## TiNb$_{2}$V$_{3}$N$_{6}$ (space group P1, No. 1), neutral vanadium vacancy (Vac$_{V}$) (site 3 of 3), 36-atom supercell
DFT-PBEsol results
mean outward relaxation of the nearest neighbours around the defect: 0.019 Å
greatest distance moved by any host atom: 0.212 Å

## Ba$_{2}$MgAl$_{3}$Ge$_{4}$ (space group P$\bar{4}$m2, No. 115), neutral germanium vacancy (V$_{Ge}$) (site 3 of 3), 30-atom supercell
DFT-r2SCAN results
mean outward relaxation of the nearest neighbours around the defect: -0.146 Å
greatest distance moved by any host atom: 0.295 Å

## CePt$_{4}$B (space group P6/mmm, No. 191), neutral cerium vacancy (V$_{Ce}$) (6-fold site), 36-atom supercell
DFT-PBEsol results
mean outward relaxation of the nearest neighbours around the defect: 0.031 Å
greatest distance moved by any host atom: 0.180 Å

## K$_{2}$TaNbO$_{6}$ (space group Cm, No. 8), neutral oxygen vacancy (V$_{O}$) (site 2 of 4), 30-atom supercell
DFT-r2SCAN results
mean outward relaxation of the nearest neighbours around the defect: 0.074 Å
greatest distance moved by any host atom: 0.143 Å